Simulation summary

- ordered Hg0.6Zn0.4Se0.4Te0.6 (R3m, rhombohedral): PBE volume 31.4 Å³ per atom